compound & space group & system & method & atomic volume [Å^3/atom] \\
\hline
Pt3Rh & Pm-3m & at 4 GPa & HSE12s+SOC & 14.4 \\